Crystal; Symmetry; System; Theory; Remark; Result; experiment
beta-iron selenide; P4/nmm; -; DFT (LDA); doubtful; "average DOS within approximately ±0.2 eV of the Fermi level 0.700 states/eV per atom; mean Fermi speed 2.688 10⁵ m/s; Poisson's ratio (Voigt–Reuss–Hill average) 0.280"; -
AuPdTi2; Pmm2; uniaxial strain ∥ [001]: +1.5%; PBE+SOC; -; "average DOS within approximately ±0.2 eV of the Fermi level 1.142 states/eV per atom; mean Fermi speed 2.571 10⁵ m/s"; -
MoPtS4; P2/m; -; WC; -; average DOS within approximately ±0.2 eV of the Fermi level 0.560 states/eV per atom; -
MnP-type iron monophosphide; -; +3% equibiaxial strain in (010); WC; doubtful; average DOS within approximately ±0.2 eV of the Fermi level 0.195 states/eV per atom; -
TaHf3C4; Pm-3m; -; DFT (r2SCAN); -; "average DOS within approximately ±0.2 eV of the Fermi level 0.161 states/eV per atom; GH 212.5 GPa; Young's modulus (Voigt–Reuss–Hill average) 507.7 GPa; C11 576.1 GPa; C12 127.9 GPa; C44 205.1 GPa"; -
Mo4Cr2NbHf; P4/mmm; +2% [001] uniaxial strain, lateral dimensions fixed; optB88-vdW; doubtful: the average over energy may be far from the value at the Fermi level itself, and can even change the other way; average DOS within approximately ±0.2 eV of the Fermi level 0.752 states/eV per atom; -
α-calcium; -; -; r²SCAN+D4; -; "average DOS within approximately ±0.2 eV of the Fermi level 1.150 states/eV per atom; mean Fermi speed 4.548 10⁵ m/s; GH 9.70 GPa; Young's modulus (Voigt–Reuss–Hill average) 24.94 GPa; C11 24.16 GPa; C12 17.04 GPa"; shear modulus 7.5 GPa (fcc), Young's modulus 20 GPa (fcc), C11 28 GPa, C12 16 GPa (single crystal)
PtNbSe2Te2; P2/m; -; PW91; -; average DOS within approximately ±0.2 eV of the Fermi level 0.703 states/eV per atom; -
BiMgBaCl; P4/nmm; at a pressure of 1.5 GPa; DFT-PBE; -; average DOS within approximately ±0.2 eV of the Fermi level 0.289 states/eV per atom; -
RuNbN2; Pmm2; -; DFT-PBEsol; -; "average DOS within approximately ±0.2 eV of the Fermi level 0.496 states/eV per atom; mean Fermi speed 3.497 10⁵ m/s"; -
FeB-type YPt; Pnma; -; DFT (r2SCAN); -; average DOS within approximately ±0.2 eV of the Fermi level 0.568 states/eV per atom; -
Ru3LuB2; P6/mmm; +3% equibiaxial strain in (0001); WC; -; average DOS within approximately ±0.2 eV of the Fermi level 0.672 states/eV per atom; -
NiSbTe4; P2/m; (010) biaxial strain, ε∥ = +1.6%, ε⊥ = 0; DFT-PBEsol; -; average DOS within approximately ±0.2 eV of the Fermi level 0.600 states/eV per atom; -
WNbSe4; -; two-dimensional crystal; DFT-PBEsol; -; average DOS within approximately ±0.2 eV of the Fermi level 0.590 states/eV per atom; -
NiFeB2; Pmn21; strained +6.75% in shear between [001] and [010]; WC; doubtful; average DOS within approximately ±0.2 eV of the Fermi level 0.396 states/eV per atom; -
ordered TiS0.5Se1.5; P3m1; same cell size and shape as Mo2SSe3; rev-vdW-DF2; -; average DOS within approximately ±0.2 eV of the Fermi level 0.356 states/eV per atom; -